{"formula": "silicon", "sg": "Fd-3m, No. 227", "case": "brittle cleavage along a (111) sheet of Sn solutes occupying Si lattice sites, 1.95 Sn atoms/nm² (1 per 4 primitive surface cells), charge-neutral supercell, cleaved between atomic layers 2.36 Å apart", "xc": "r2SCAN meta-GGA", "remark": "on a k-mesh that may miss the band edges", "calculated band gap at a rigid opening of 0.25 Å [eV]": 0.68, "calculated band gap at a rigid opening of 0.45 Å [eV]": 0.66, "calculated band gap at a rigid opening of 0.61 Å [eV]": 0.61, "calculated band gap at a rigid opening of 0.65 Å [eV]": 0.59, "calculated band gap at a rigid opening of 0.9 Å [eV]": 0.42, "calculated band gap at a rigid opening of 1.4 Å [eV]": 0.12}
{"formula": "aluminum nitride", "sg": "P63mc, No. 186", "case": "ordered alloy with Ga substituting for 1 of 2 Al atoms, wurtzite-type, uncharged AlGaN2 cell in space group P3m1 with full (0001) monolayers of Ga, [0001] tensile loading with all other stresses relaxed to zero", "xc": "HSE06 on r2SCAN geometries", "remark": "on a coarse k-mesh that may miss the band edges", "energy gap E_g at the strain where the r2SCAN stress is largest (top of the filled states to bottom of the empty states, vanishing if the solute adds free electrons or holes) [eV]": 2.38}